According to MACE-MPA-0 (machine-learned potential), monoclinic NaRbH2O2 (space group Pm) has a G_VRH of 5.35 GPa and a polycrystalline Young's modulus (Hill) of 14.12 GPa. According to SevenNet-0 (machine-learned potential), CsCl-type MgLi has a G_VRH of 10.84 GPa, a polycrystalline Young's modulus (Hill) of 28.80 GPa, a single-crystal elastic constant C11 of 33.38 GPa, a single-crystal elastic constant C12 of 25.12 GPa, a single-crystal elastic constant C44 of 20.22 GPa and a VRH Poisson's ratio of 0.328. According to PET-OMAD-S (machine-learned potential), trigonal Pb2K2PSb (space group P3m1) has an atomic volume of 34 Å3/atom. At the PW91 level, a sheet of CrSe2 shows a computed bandgap of 0.0 eV.